Within HSE06 with independent particles, BiMoSbO6 in C2 (wavelength: 248) is found to have a HSE06 absorption coefficient at 248 nm of 20.85 per μm, an independent-particle optical dielectric constant from the HSE06 band structure of 4.80 and a constringence from HSE06 hybrid-functional bands of 21.9.